the reaction CHNH* → CH* + NH* on Al-terminated θ-CuAl2(001) by r2SCAN+rVV10//rev-vdW-DF2 (remark: the same calculation in rev-vdW-DF2 missed its lab check) -> forward activation barrier from the adsorbed reactant 1.08 eV
surface reaction HCOOH_ads → HCOO_ads + H_ads on Rh(111) with 6.0 × 10¹⁴ cm⁻² of preadsorbed CO, cell cross-section 1.01 nm^2 by RPBE//rev-vdW-DF2 -> forward activation barrier from the adsorbed reactant 0.77 eV, activation energy of the reverse reaction from the separately adsorbed products 0.89 eV
CHCHCHCCCO* dissociation into CHCHCHCC* and CO* on Ru(101̄1) by harmonic transition-state theory on optB88-vdW//rev-vdW-DF2 (remark: the same calculation in rev-vdW-DF2 missed its lab check on barriers) -> base-10 logarithm of the forward reaction rate constant in s⁻¹ at 200 °C 10.2, base-10 logarithm of the forward reaction rate constant in s⁻¹ at 300 °C 10.8, base-10 logarithm of the forward reaction rate constant in s⁻¹ at 400 °C 11.1, log10 of the site-normalized backward rate constant in s⁻¹ at unit coverages, 300 °C 1.8
ZB InP, phosphorus self-interstitial, charge 0, spin 1/2, about Cs symmetry, nucleus: In with 4 P at 2.45 to 2.60 Å, 2.45 Å from the atom with the most spin by HSE06 -> Voronoi spin population of the atom 0.008 electrons, PAW-sphere s spin population of the atom -0.004 electrons, local p-channel spin population (PAW-sphere projection) -0.009 electrons, d-projected spin magnetization within the atom's PAW sphere 0.013 electrons
Al at the coincidence-lattice interface between Cu(111) and Si-terminated 3C-SiC(111), area per solute 0.72 nm², supercell with 13:9 surface cells, rotation angle 13.9°, in-plane strains in SiC of -1.4% and -1.4% by r²SCAN (remark: this method missed its lab check; an idealized interface, with no sites tried inside the SiC; the conductor would break within itself first; includes a transfer of charge that parted faces wouldn't have) -> solute-induced change in the work of separation per solute atom in the Rice-Wang model, solute on the SiC side after fracture (negative = embrittling) -0.50 eV, change in work of separation per unit area, solute on the SiC fracture surface -0.11 J/m²
low-density amorphous structure of InGaZnO₄ at 4.75 grams per cubic centimetre, Ga atom (neighbours O at 1.82, 1.85, 1.89 and 1.90 Å; nearest metal In at 3.02 Å; 4.72 Å from the defect) at an O vacancy (charge +1; the missing O was bonded to 2 In and 1 Zn; nearest metals In at 2.1 Å, Zn at 2.5 Å, In at 2.5 Å, Ga at 3.1 Å and Ga at 3.6 Å) by LAK on r2SCAN geometries (remark: not checked against measurements; a learned potential made the glass; the isotropic part lacks core polarization; this form is never the stable one in HSE06) -> isotropic ⁶⁹Ga hyperfine interaction A_iso 55.3 MHz, smallest-magnitude principal value of the ⁶⁹Ga hyperfine tensor 52.8 MHz, intermediate-magnitude principal value of the ⁶⁹Ga hyperfine tensor 53.4 MHz, ⁶⁹Ga hyperfine coupling Azz (largest-magnitude principal value) 59.6 MHz
two-atom system of uncharged Ba and Os in free space, lowest state found, referenced to the free atoms by scalar-relativistic MP2 (remark: not checked against measurements) -> pair potential V(r) at r = 1.1 Å 205.7 eV
amorphous SiO2 with 4.1 OH per nm², Si atom (in ClSi; bonded to Cl, and to 3 O of the surface) of the adsorbed product of the step O-H* + (O)2SiCl2* → (O)3SiCl* + HCl (earlier: SiCl4 binds at O-H and loses Cl as HCl, then the grafted group loses Cl as HCl to another O-H), coverage 0.69 per nm² by r2SCAN on r2SCAN+rVV10 geometries (remark: one small patch, and a learned potential made the glass; the surface is metastable, as it has a lower form; the product may have lower forms) -> ground-state Bader charge of Si 3.15 e, q_Bader(Si) with the core hole (hole charge included) 3.17 e, Bader electron gain ΔN of the adsorbate in response to core ionization (overestimates the transferred charge) 0.59
gaseous IrCp(CO)(py), name: carbonyl(cyclopentadienyl)(pyridine)iridium by ωB97X-D3(BJ) -> shortest central atom–ligand distance d(Ir–C) 1.824 Å, largest Ir–C separation between centre and ligand 2.314 Å, distance between Ir and N 2.080 Å, C–Ir–Cp(centroid) angle 139 degrees, bond angle ∠(C–Ir–N) 90 degrees, Cg–Ir–N angle (Cg = Cp ring centroid) 131 degrees
gaseous Ta(SiH2Br)Br4 by ωB97X-D3(BJ) -> electric dipole magnitude 1.78 D
4H-SiC, complex of the carbon self-interstitial and the fluorine interstitial, 4H polytype, charge -2, spin 1/2, about Cs symmetry, nucleus: F with 4 Si at 1.91 to 2.05 Å, part of the defect, 2.39 Å from the atom with the most spin by r2SCAN on HSE06 geometries -> Voronoi spin population of the atom 0.003 electrons
the reaction cyclo[CCHCHCHCHCH]* → cyclo[CCCHCHCHCH]* + H* on Si-terminated Mo3Si(110) by harmonic transition-state theory on rev-vdW-DF2 (remark: this method missed its lab check on barriers) -> base-10 logarithm of the forward reaction rate constant in s⁻¹ at 200 °C 6.4, base-10 logarithm of the forward reaction rate constant in s⁻¹ at 300 °C 7.7, base-10 logarithm of the forward reaction rate constant in s⁻¹ at 400 °C 8.5, log10 of the site-normalized backward rate constant in s⁻¹ at unit coverages, 300 °C 9.9
Chevrel-phase Mo₆AgS₈, DFT-r2SCAN optimised crystal structure by HSE06 + Boltzmann transport with a constant relaxation time (remark: the same calculation in r2SCAN missed its lab check on Hall coefficients for a constant mean free path) -> low-field ordinary Hall constant at 295 K for a field applied along the a direction (positive if hole-like) -3.58 ×10⁻¹⁰ m³/C, initial slope dρ_H/dB of the ordinary Hall resistivity at 295 K for B ∥ c (negative if electron-like) -1.36 ×10⁻¹⁰ m³/C, ordinary ⟨RH⟩ (295 K, B → 0, orientation average) -2.84 ×10⁻¹⁰ m³/C
first intermediate in the aqueous cleavage of the Zr-O bond of Zr(OH)3-OSi(OH)3 (a cluster model of a silicate of Zr) by H2O2 (keeping its O-O bond), 3 further explicit waters, etchant at 1 mol/L, a path on which the metal first binds the new group; at this point: with the bond whole and a new group other than water on the metal by ωB97M-V/SMD//B3LYP-D4 -> Wiberg bond index of the Zr–O bond to the leaving group 0.70, charge of the central Zr in Knizia's intrinsic atomic orbital scheme 1.74 e, partial charge on the leaving oxygen from intrinsic atomic orbital analysis -0.98 e
gas-phase bond fission of MoClBr₂ yielding MoBr₂ + Cl by r2SCAN-D4//ωB97X-D3(BJ) (remark: not checked against measurements) -> bond dissociation energy at 0 K 4.02 eV
organosilicate glass (SiCOH) in porous form (methyl:Si = 2:3, cell formula Si₂₇C₁₈O₄₅H₅₄), reaction Si-CH3 + HCl → Si-Cl + CH4 of one molecule with one Si-CH3 bond, at one 1.84 Å bond picked for a low transition state, with the attacked Si bonded to O at 1.62, O at 1.62, O at 1.63 and C at 1.84 Å, and the leaving C to 3 H and 1 Si at angles of 111°, 111° and 112° to the bond, with the molecule beside it, before it reacts by r2SCAN+rVV10 (remark: the glass is a bond-switching model) -> internuclear distance r between the attacked silicon and the leaving carbon 1.83 Å, Si(attacked)–Cl(molecule) distance 3.94 Å, distance between the attacking molecule's chlorine and the transferring hydrogen 1.30 Å, distance between the leaving C and the transferred H 3.23 Å
unmodified TiN (100) surface, ordered monolayer of the thiol C12H26S (R-SH → RS* + ½ H2, R = dodecyl), molecules packed at 3.74 per nm², 1 to a cell by r2SCAN+rVV10 on rev-vdW-DF2 geometries (remark: this kind of calculation missed its lab check; such changes were mostly too negative) -> change in work function after coating (Δφ) 1.06 eV
pristine anatase TiO₂(101), N atom (in C2H6N; bonded to 2 C, and to Ti of the surface) of the adsorbed product of the step Hf(NMe2)4 → Hf(NMe2)3* + NMe2*, 0.86 nm⁻² coverage by PBEsol ΔSCF on r2SCAN+rVV10 geometries (remark: not checked against measurements; the product may have lower forms) -> N 1s core-level shift with respect to N bound to 2 C and Hf in gas-phase Hf(NMe2)4 -0.10 eV
capture of a free electron by vapor-phase GeH₂(NH₂)₂ with dissociation to GeH₂(NH₂)⁻ + NH₂ by PBE0-D3(BJ)//ωB97X-D3(BJ) (remark: not checked against measurements) -> minimum energy thermochemically required for the reaction at 0 K 2.15 eV
aqueous-phase complex formation equilibrium [Au(H₂O)₄]³⁺ + C₃H₃N₂⁻ ⇄ [Au(C₃H₄N₂)(OH)(H₂O)₂]²⁺ + H₂O, ligand, in any protonation state: pyrazole by LC-ωPBE-D3(BJ)/SMD//B3LYP-D4 with no outer waters (remark: the same calculation in ωB97M-V/SMD missed its lab check; the method's mean absolute error on like measurements is 8.8 log units) -> binding constant expressed as log10 K at 25 °C 54.4
O at an interstitial site in amorphous In-Zn oxide (In:Zn = 1:5 at. ratio), at a site where it rests at charge 0 as a peroxide ion, with O bonded to Zn at 1.96 Å, Zn at 2.01 Å, Zn at 2.17 Å, and O bonded to Zn at 2.05 Å, In at 2.20 Å, Fermi level at the conduction band minimum, against ½O2 by HSE06 (relaxed in HSE06) (remark: a learned potential made the glass; not checked against measurements, and a related check on crystals missed; one site in one model) -> formation energy of the defect in the 0 charge state 1.13 eV, formation energy of the defect in the -2 charge state -0.08 eV
amorphous Si3N4 with 4.3 NH2 and 4.3 NH per nm², reaction N-H* + MoOF4 → N-MoOF3* + HF at a full inhibitor layer of acetylacetone (enol) (bound by Hacac + NH2* → C5H7O2* + NH3; 3.4 per nm²), 1.16 nm² cell, gas at 10 Pa by transition-state theory on HSE06-D3(BJ)//r2SCAN+rVV10 (remark: not checked against measurements; from a constrained structure, not a true saddle; its edge-sharing tetrahedra may be unusually reactive; one patch of a glass that a learned potential made; the slab has a lower form; with estimated vibrations) -> Arrhenius activation energy referenced to the adsorbed state at 400 °C 1.93 eV, log10 of the rate constant from the adsorbed state in s⁻¹ at 400 °C -1.2, log10 of the reverse rate constant in s⁻¹ at 400 °C 10.5, log10 of the reaction probability at 400 °C -8.6
Si at the Σ3 (112)[1-10] symmetric tilt grain boundary in fcc Cu, substituting for Cu 1.1 Å from the boundary plane, one solute atom per 0.63 nm² by r²SCAN (remark: this method missed its lab check) -> segregation energy from substitutional solution in bulk copper (negative when the solute is bound) -0.09 eV
BN (F4̄3m, #216), boron-site antimony, charge state +2 by HSE06 (remark: from a small supercell, whose images affect the defect strongly) -> d_Sb–N (4 nearest N) 1.85 Å, force constant k of the Sb–N stretch (4 nearest N atoms) 35.3 eV/Å²
t-ZrO₂, zirconium-site scandium, atoms exchanged with reservoirs of the pure elements by r2SCAN with HSE06 band edges (remark: not checked against measurements) -> defect formation energy E^f for a mid-gap Fermi level 0.93 eV, equilibrium charge state for a mid-gap Fermi level -1 e
wurtzite-structure GaN containing 16.7 at.% calcium and 16.7 at.% silicon relative to total cations, cell and ions relaxed to zero stress, single Ga₃₂Ca₈Si₈N₄₈ SQS cell by r2SCAN+rVV10 -> average volume per cation 23.56 Å³, c/a ratio 1.610, mean internal coordinate u 0.3804
Cl adsorbed on clean Al(100), coverage 6.3 nm⁻², reaction HCl(g) → Cl(surface) + 1/2 H2(g), 1.27 nm^2 surface supercell by RPBE//r2SCAN+rVV10 (remark: r2SCAN+rVV10 missed its lab check; a rebuilt layer, which a real surface needn't reach) -> integral reaction energy at this coverage, averaged from zero coverage -1.07 eV
reaction Ti(N(CH3)2)* → Ti(CH3NCH2)* + H* on Al-terminated Al3Ti(110) by RPBE//rev-vdW-DF2 (remark: this method puts whole depositions too far uphill; the program warned about an electronic state) -> surface reaction energy ΔE, each adsorbate in its own cell 0.22 eV
two-atom system of uncharged Tc and Lu in free space, lowest state found, referenced to the free atoms by scalar-relativistic Hartree-Fock (remark: not checked against measurements) -> pair potential V(r) at r = 1.4 Å 32.43 eV, pair potential V(r) at r = 1.5 Å 21.04 eV, pair potential V(r) at r = 1.6 Å 13.55 eV, pair potential V(r) at r = 1.8 Å 6.055 eV, pair potential V(r) at r = 2 Å 2.666 eV
freestanding (001)-oriented film of SnO₂ in the α-PbO₂ structure (Pbcn, 4 cation layers thick), orientation given in the axes of a 4.7 × 5.7 × 5.2 Å cell, both faces clean by r2SCAN+rVV10 (remark: not checked against measurements; it may have no barrier to the lower form; only metastable) -> effective co-ordination number of cation layer 1, counting inwards from the face whose vacuum level is higher 4.8, effective co-ordination number of cation layer 2, counting inwards from the face whose vacuum level is higher 5.9, effective co-ordination number of cation layer 3, counting inwards from the face whose vacuum level is higher 6.0, effective co-ordination number of cation layer 4, counting inwards from the face whose vacuum level is higher 4.8
reaction in which H₂O₂ oxidizes the Si-Si bond of the silicon model cluster SiH₂(SiH₃)-SiH₃ in water, 3 additional explicit water molecules, 1 M etchant, stepwise oxidation by r2SCAN-D4/SMD//B3LYP-D4 (remark: this method missed its lab check) -> G(reactant complex) − G(separated reactants) at 25 °C 30.7 kJ mol⁻¹, free energy of TS1 with respect to the isolated reactants at 25 °C (Si–O formation with 2 H transfers) 95.1 kJ mol⁻¹, ΔG (separated reactants → intermediate, bond uncleaved, T = 25 °C) 93.5 kJ mol⁻¹, Gibbs free energy change from the separate reactants to transition state 2 (Si–O bond formation, Si–Si and O–O bond rupture, H transfer) at 25 °C 87.0 kJ mol⁻¹, Gibbs free energy change from the separated reactants to the product complex at 25 °C -450.4 kJ mol⁻¹
GeH₂(PH₃)(g) dissociating to GeH₂(g) and PH₃(g) by r2SCAN-D4//ωB97X-D3(BJ) (remark: not checked against measurements) -> bond dissociation energy at 0 K 1.04 eV